Calculated properties

formula; space group; case; functional; remark; result
an extra Rh atom in organosilicate glass (SiCOH) with CH2 as a quarter of its bridges; -; charge +1, Fermi level at mid-gap, mean over cells' lowest sites; r²SCAN; "not checked against measurements; the glass is a bond-switching model"; "heat of solution relative to bulk Rh 4.12 eV; incorporation energy relative to an isolated Rh atom -1.28 eV"
TaC; No. 225; gallium diffusion by exchange with a vacancy, C-site substitutional–vacancy pair, vacancy also on the C site; RPBE on r²SCAN geometries; "not checked against measurements; activation energies built on it missed their lab check"; "migration barrier in all three dimensions 3.23 eV; highest transition-state energy among the impurity hops, referenced to the ground-state impurity–vacancy complex 3.23 eV"
Ru; No. 194; S(i) migration, parallel to the (001) plane, where diffusion is fastest, p(S2) = 1 bar, dilute limit, compound formation neglected; RPBE + harmonic transition-state theory on rescaled r²SCAN geometries and vibrations; "not checked against measurements; the small cell strains the interstitial, raising its energy; the small cell strains the saddle, raising its energy"; "base-10 logarithm of the permeability in atoms per meter per second at 100 °C -40.6; base-10 logarithm of the permeability in atoms per meter per second at 400 °C -14.8; base-10 logarithm of the permeability in atoms per meter per second at 800 °C -2.8"
gold in place of an zirconium atom in amorphous Ru50Zr50; -; site average; r²SCAN; "this method missed its lab check; a learned potential made the glass; some hops end in hardly any well; only 1 site gave a value; sites were chosen for an easy hop of the host's atom"; vacancy-mechanism activation energy referenced to Zr self-diffusion, ΔEm − Eb with Eb positive for attraction -0.01 eV
Co_2/α-MoO3(010) (clean surface); -; lowest-energy isomer identified, without surface reaction; rev-vdW-DF2; "the same calculation in r2SCAN+rVV10 missed its lab check; may include a change of the surface itself; an atom lies within the surface; a cluster changed between flat and heaped in this method; the flat form isn't level"; "ΔE per atom relative to bulk metal 1.14 eV; Eb = (E_slab + n E_atom − E_cluster/slab)/n 4.03 eV"
amorphous In-Ga-Zn-O (In:Ga:Zn = 2:3:1); -; O atom (bonded to 2 Ga and 1 Zn at 1.82 to 1.98 Å), quenched, defect-free, sample ID 4; r²SCAN; "such values missed their lab check; a learned potential made the glass"; "nuclear quadrupole coupling constant C_Q of ¹⁷O 3.93 MHz; η (EFG) 0.52"
MgZnO2 (Pmc2₁) with 12.5% W substitution for Zn (2.6×10²¹ cm⁻³); -; ordered alloy, neutral dopants (periodic supercell), pristine r2SCAN lattice, site symmetry Cs, spin-orbit coupling excluded; r²SCAN; "not checked against measurements; the host is distorted throughout the cell; another form is close in energy, and other methods may prefer it; the valence band edge is ill-defined"; "computed average majority-spin W d-level energy in the gap above the valence-band edge 2.68 eV; computed bottom of the majority-spin W d level in the gap, above the valence band edge 2.55 eV; computed top of the majority-spin-channel W d defect band in the gap, referenced to the VBM 2.80 eV; filling of the majority-spin W d level in the gap 100 %; percentage of the majority-spin W d level in the gap residing on W 73 %"
hexagonal La2O3; P-3m1; Co on La's site, charge +1, spin 5/2, about C3v symmetry, nucleus: Co with 4 O at 1.79 to 1.84 Å, part of the defect and with the most spin; DD-PBE0 on HSE06 geometries; "transition-metal guests' couplings missed their lab check; the orbital term is left out, and may be large"; "A_iso(⁵⁹Co) -139 MHz; anisotropic ⁵⁹Co hyperfine parameter b (A∥ = a + 2b) -2.63 MHz"
O at the C site with added H near the interface between SiO2 and 4H-SiC(11-20); -; depth 2.5 Å in 4H-SiC, interface 1; TASK; "one site in one model; the same calculation in HSE06 missed its lab check"; Et − Ev (+1/-1), 4H-SiC 2.44 eV
amorphous In-Ga-Zn oxide (In:Ga:Zn = 2:1:3); -; Zn atom (bonded to 5 O at 1.95 to 2.16 Å), defect-free, quenched sample 4; HSE06 on r²SCAN geometries; "such values missed their lab check; a learned potential made the glass"; C_Q (e²qQ/h) of ⁶⁷Zn 9.9 MHz
interstitial hydrogen near the interface of SiO2 with Si0.75Ge0.25(110) pseudomorphically strained to Si; -; 0.2 Å deep in Si0.75Ge0.25 from interface 1, bonded to 1 Si in the +1 charge state and to 1 Si in the -1 state; r²SCAN; "one site in one model; shallow levels aren't counted; its rebonding leaves an atom further out short of a bond; its depth differs with its charge"; "stable defect charge at EF − EV = 0, with EV that of Si0.75Ge0.25 1 e; lowest-energy charge state with the Fermi level at the Si0.75Ge0.25 CBM -1 e"
polar orthorhombic (Pca21) HfO2 with Y on 3.12% of the cation sites and F on 1.56% of the anion sites; -; stress-free, one quasi-random Hf31YO63F cell; LDA; -; "average clamped static dielectric constant 20.9; static relative permittivity εr along the long axis a at constant strain 18.8; clamped static relative permittivity along b 23.0; static relative permittivity εr along the polar c-axis at constant strain 20.9"